Computed values

Crystal & Symmetry & Functional & Bulk elastic modulus [GPa] \\
\hline
SrCrF$_{5}$ & C2/c & r2SCAN+U & 69 \\
W$_{5}$ReC$_{6}$ & P-62m & r2SCAN & 412 \\